Ga2PSb (R3m), +2.4% biaxial strain in the (0001) plane, other dimensions held
functional: revPBE0+SOC
calculated minimum direct energy gap: 0.517 eV
E(ε) − E(0): 13.44 meV/atom
mean in-plane normal stress in the tension-positive convention: 3.424 GPa